Calculations on Ca2Pr3FeAl8 [R3m, No. 160] with GGA-PBE yield a lattice constant a of 5.655 Å and a lattice constant c of 34.38 Å.
With GGA-PBEsol, we obtain for BiFeO3 [R3c, No. 161] (FM) a lattice constant a of 5.454 Å, a lattice constant c of 13.38 Å, a density of 9.043 g/cm³ and a mean distance to the nearest neighbour of 2.027 Å. Measurements on BiFeO3 (R3c) find a = 5.571, c = 13.872 Å (ceramic, 298 K, XRD Rietveld refinement) and a density of 8.38 g/cm³ (bulk).